crystal & symmetry & case & functional & result & expt. \\
\hline
IrGa$_2$ & Fm$\bar{3}$m, no. 225 & - & r²SCAN+rVV10 & density ρ 10.95 g/cm^3; E$_{compound}$ − E$_{competing}$ phases 92 meV atom⁻¹; crystal binding energy relative to isolated atoms 4.96 eV/atom; density of states at the Fermi level 0.41 per eV per atom & - \\
BaUO$_4$ & Pbcm, no. 57 & - & DFT-r2SCAN & density ρ 7.49 g/cm^3; E$_{compound}$ − E$_{competing}$ phases -70 meV atom⁻¹; crystal binding energy relative to isolated atoms 6.59 eV/atom & density = 7.56 g/cm³ (orthorhombic, 298 K) \\
Si2ON2 & Cmc21 & - & r²SCAN+rVV10 & density ρ 2.83 g/cm^3; E$_{compound}$ − E$_{competing}$ phases -17 meV atom⁻¹; crystal binding energy relative to isolated atoms 6.29 eV/atom & density = 2.84 g/cm³ (sinoite, calculated density) \\
Nb$_6$MoRu & I4/mmm, no. 139 & (114) surface & r²SCAN+rVV10 & surface energy 2.83 J m⁻² & - \\